First-principles data

At the B2GP-PLYP-D3(BJ)//ωB97X-D3(BJ) level, Cl-atom loss on electron ionization of gaseous GeF$_{2}$Cl (products: GeF$_{2}$⁺ + Cl + 2 e⁻) (remark: not checked against measurements) shows a 0 K thermochemical threshold energy of 13.10 eV.

According to r2SCAN+rVV10, Si$_{0.5}$Ge$_{0.5}$(100)-(2×1) bearing one H on each dimer atom, following adsorption of 2.4 HF per square nanometre (in-plane supercell area: 1.23 nm2) (remark: a rebuilt layer, which a real surface needn't reach; one random arrangement of the alloy) has a number of broken back bonds per cell of 4.

According to RPBE, a single adatom of Cu on Co(0001) with one quarter of its top-layer sites taken by Sn (remark: not checked against measurements; the added element's arrangement is assumed) has a surface migration energy by the hopping mechanism, easiest direction of 0.400 eV.

At the LAK on r2SCAN geometries level, an O atom (bonded to 2 In and 1 Ga; 2.99 Å from the defect) at interstitial H (charge -1; as a hydroxyl; nearest metals Ga at 2.3 Å, Zn at 2.6 Å, Ga at 2.7 Å, Ga at 3.0 Å and In at 3.6 Å) in a-InGaZnO$_{4}$ (low density, 5.24 g/cc) (remark: such values missed their lab check; a learned potential made the glass; metals trap two of the electrons, and in HSE06 such forms are almost never as stable as charge +1) shows an oxygen-17 quadrupolar coupling C_Q of 3.91 MHz.

According to ωB97M-V//ωB97X-D3(BJ), the vapor-phase conversion of HfF$_{4}$ and CH$_{3}$ into HfF$_{3}$ and CH$_{3}$F by an abstraction mechanism has a transmission coefficient κ (Eckart tunneling, highest TS, 100 °C) of 2, a transmission coefficient κ (Eckart tunneling, highest TS, 200 °C) of 1.5, a transmission coefficient κ (Eckart tunneling, highest TS, 300 °C) of 1.3 and a transmission coefficient κ (Eckart tunneling, highest TS, 400 °C) of 1.2.

According to r2SCAN+rVV10, the reaction Ru(tmm)(CO)3 → Ru(tmm)(CO)2* + CO (Ru(tmm)(CO)3 = tricarbonyl(trimethylenemethane)ruthenium) at a full inhibitor layer of pivalic acid (bound by tBuCOOH + OH* → C5H9O2* + H2O; 2.8 per nm²), less one molecule per cell, on amorphous SiO2 with 4.1 OH per nm² (1.45 nm² cell) (remark: one patch of a glass that a learned potential made; the slab has a lower form) has a net Bader charge of the reacting O atom at the TS of -1.44 e, a net Bader charge of the reacting Ru atom at the TS of 0.87 e and a net Bader charge of the reacting C atom at the TS of 1.17 e.

At the r2SCAN+rVV10 level, an unsupported 5-cation-layer HfO$_{2}$ (111) slab cleaved from the centrosymmetric orthorhombic Pbcn phase (planes indexed using lattice constants 4.9, 5.7, 5.2 Å, after adsorption of 2 H$_{2}$O on each face of the 48 Å² cell) (remark: not checked against measurements) shows a surface stress f$_{xx}$ (x along the 7.15 Å cell edge, tensile > 0) of 1.46 N/m, a surface stress τ transverse to the 7.15 Å unit-cell edge (τ > 0 tensile) of 0.81 N/m and a magnitude of the surface stress f$_{xy}$ (x along the 7.15 Å cell edge) of 0.69 N/m.

At the r2SCAN+rVV10 level, a pseudomorphic Al overlayer on clean cubic TaN(100) (remark: this method missed its lab check on wetting; depends on the slab's thickness, as the crystal is unstable; includes a change of the substrate itself; a soft, vacancy-free slab, unlike the real crystal; the slab's layers can slide, which moves energies by 0.2 eV) shows a formation energy per atom of monolayer 2 relative to the unstrained bulk metal of 0.06 eV.

According to r2SCAN with semicore states, a Ga atom (bonded to 4 O at 1.79 to 1.91 Å) in amorphous In-Ga-Zn-O (In:Ga:Zn = 1:3:2) (non-defective cell, melt-quench realization 5) (remark: such values missed their lab check; a learned potential made the glass) has a ⁷¹Ga quadrupole coupling constant (C_Q) of 24.4 MHz.

According to r2SCAN ΔSCF on r2SCAN+rVV10 geometries, a Hf atom (bonded to 4 Br, and to 3 O of the surface) of intact adsorbed HfBr4 on surface-hydroxylated (0001) α-Al$_{2}$O$_{3}$ (areal density of bridging OH = 15.3 nm⁻²) (surface coverage 0.73 nm⁻²) (remark: its lab check passed, but had no case like this; its calibration, in a metal, may not carry over; less sure for a transition metal in a compound) has a Hf 4f7/2 BE (vs. E$_{vac}$ of the adsorbate-free surface, one-point calibration to experiment) of 21.32 eV.

According to r2SCAN-D4//ωB97X-D3(BJ), the gas-phase ion-pair formation e⁻ + Ag(allyl) → Ag⁺ + allyl⁻ + e⁻ (remark: not checked against measurements) has a 0 K thermochemical threshold energy of 8.61 eV.

At the LDA on r2SCAN+rVV10 geometries level, an M-phase (P21/c) Hf$_{0.5}$Zr$_{0.5}$O$_{2}$ (-111) film with 6 layers of metal ions and vacuum on both sides (Hf and Zr in alternate planes, bare, doped with 1 Ti for Hf per 44 Å² cell, dopants in the outermost cation layer) (remark: not checked against measurements) shows a dopant solution energy (rutile TiO$_{2}$ consumed, monoclinic HfO$_{2}$ formed) of 0.112 eV per Ti and a change in vacuum-level offset upon doping (face nearer the dopants minus far face) of 0.17 eV.

According to r2SCAN+rVV10, atomic F adsorbed on W(110), with half a layer of O in threefold hollows (2×1) (coverage 0.88 per nm²) has a net Bader charge of the adsorbate of -0.70 e, a Δφ upon adsorption of 0.17 eV and an absolute Hirshfeld spin moment of the adsorbate of 0.00 μ_B.

At the r2SCAN on HSE06 geometries level, Ga$_{\mathrm{i}}$ in 3C-gallium phosphide (charge 0, spin 1/2, about Cs symmetry, nucleus: P with 4 Ga at 2.30 to 2.38 Å, 2.3 Å from the atom with the most spin) (remark: this charge is never the stable one; the state is in doubt; the isotropic part lacks core polarization) shows an A$_{iso}$(³¹P) of 144 MHz and a dipolar ³¹P hyperfine coupling T (A∥ = A$_{iso}$ + 2T) of 17.6 MHz.

At the GGA-PBEsol level, rutile-structured TiO$_{2}$ with 1 yttrium substituted for titanium and 1 interstitially incorporated hydrogen per 8 formula units (lowest-energy configuration found, relaxed to zero stress, space group P1, parent rutile axes with a ≤ b) (remark: not checked against measurements; the cell is polar, so this may be a frozen ferroelectric's response; undoped rutile TiO2 comes out much too soft; includes local shifts around the defects) shows an ionic polarisation using formal charges of 17.4 μC/cm2.

At the PBE0-D3(BJ)/SMD//B3LYP-D4 level, the oxidation in water of the germanium–hydrogen bond of GeH(GeH$_{3}$)F-H, a cluster representing germanium, by H$_{2}$O$_{2}$ (3 additional explicit water molecules, 1 M etchant, stepwise oxidation) (remark: this method missed its lab check) shows a ΔG of the reactant complex vs. separated reactants (25 °C) of 28.3 kJ/mol, a Gibbs free energy change for forming the intermediate adduct from the separated reactants at 25 °C of 68.1 kJ/mol, a Gibbs free energy change from the free reactants to the second transition state (H–O bond forms as the Ge–H and O–O bonds break) at 25 °C of 130.3 kJ/mol and a free energy of the product complex with respect to the isolated reactants at 25 °C of -358.5 kJ/mol.